Computed values

HSE06 gives Zn2AlTaN4 [Pm] a mean atomic volume of 11 Å³ per atom.

r2SCAN+rVV10 predicts that TlPtZrLi [F-43m] has an enthalpy of formation of -0.7 eV per atom.

r2SCAN gives Au3Si4P4H [P63mc] (remark: with spin-orbit coupling) an energy relative to competing phases of 31 meV atom⁻¹.

r2SCAN with the coupling to phonons predicts that InZn2Ti [P4/mmm] has a Sommerfeld coefficient γ (r2SCAN, SOC-corrected where applicable) of 4.89 mJ/(mol K²).

HSE06+D3 predicts that ordered BeTe0.5Se0.5 [I-42d] has a calculated direct gap E_g^dir of 2.82 eV, a calculated electronic band gap E_g with SOC included of 2.60 eV, a mass per unit volume of 4.99 g cm⁻³ and an energy relative to competing phases of 25 meV atom⁻¹.

r2SCAN predicts that Y2AlTeSeBr3Cl2 [P-1] has a bulk modulus K of 9 GPa.

r2SCAN predicts that CaGeN2 [P212121] has a magnetic moment of 0.0 μB per atom.

r2SCAN predicts that the (110) surface of ErGa3 [Pm-3m] has an E_vac − E_F of 4.2 eV.